Calculated properties

CsSrYBr₆ (#163); r2SCAN+rVV10; volume 41.5 Å3/atom
La₂YScO₆ (#14); r²SCAN; volume 14.3 Å3/atom